## gaseous MoCpCl(CO)2⁻, doublet, anion of: dicarbonylchloro(cyclopentadienyl)molybdenum
ωB97X-D3(BJ) results
∠Cl–Mo–Cp: 119 degrees